| Crystal | Symmetry | Functional | Result |
|---|---|---|---|
| Zn2GeSiAs4 | I-4 | r2SCAN meta-GGA | G 46 GPa; Young's modulus 114 GPa |
| SrGaAlTe4 | P4/nbm | r2SCAN+rVV10 | net magnetization 0.0 μB per atom |